First-principles data

[HSE06] zinc-blende ZnS, -1% [001] uniaxial strain: calculated energy band gap = 3.36 eV [lab value: unstrained ZnS (cubic, F-43m): band gap 3.8 eV (single crystal)]
[SCAN+rVV10] MgZnCd2S2Se2 in Pm: harmonic mean of the directional hole effective masses = 0.384 m₀, formation energy referenced to the Pm phases of MgCd3S2Se2 and MgZn3S2Se2 = 13.72 meV atom⁻¹